First-principles data

1. VCr₂C [Cmcm, orthorhombic]: DFT (r2SCAN) mean Bader charge (V) 0.95 e, mean Bader charge (Cr) 0.35 e, mean Bader charge (C) -1.64 e
2. In₂Se₅ [I4/m, tetragonal]: r2SCAN+rVV10 mean Bader charge (In) 1.15 e, mean Bader charge (Se) -0.46 e
3. C₁₆H₁₁Cl₃O₅ [P-1, triclinic]: r2SCAN+rVV10 mean Bader charge (C) 0.25 e, mean Bader charge (H) 0.24 e, mean Bader charge (O) -1.21 e, mean Bader charge (Cl) -0.19 e
4. Cu₃POSe₃ [Cm, monoclinic]: DFT (r2SCAN) mean Bader charge (Cu) 0.47 e, mean Bader charge (P) 1.43 e, mean Bader charge (O) -1.46 e, mean Bader charge (Se) -0.46 e
5. ScHfIn [I4mm]: DFT (r2SCAN) mean Bader charge (Sc) 1.26 e, mean Bader charge (Hf) -0.15 e, mean Bader charge (In) -1.11 e
6. Ta₂Nb₂Mo₃ [R-3m, rhombohedral]: DFT (r2SCAN) mean Bader charge (Ta) 0.20 e, mean Bader charge (Nb) 0.38 e, mean Bader charge (Mo) -0.38 e
7. NiPd₂Pt₉ [P4/mmm, tetragonal]: DFT (r2SCAN) mean Bader charge (Ni) 0.58 e, mean Bader charge (Pd) 0.18 e, mean Bader charge (Pt) -0.10 e
8. Sr2PdGa7 [P-4m2]: DFT (r2SCAN) mean Bader charge (Sr) 1.37 e, mean Bader charge (Pd) -0.82 e, mean Bader charge (Ga) -0.28 e